First-principles data

DFT-r2SCAN run on A15 Nb3Sn (Pm-3n), Zn substituting for Sn, 1 in 8 (remark: doubtful: the average over energy may be far from the value at the Fermi level itself, and can even change the other way) finished: mean density of states in a window of roughly ±0.4 eV centred on EF = 1.131 states/eV per atom
DFT-r2SCAN run on tetragonal Ti8N4O (P-4m2), neutral N interstitial, simulation box of 26 atoms finished: mean density of states in a window of roughly ±0.4 eV centred on EF = 0.544 states/eV per atom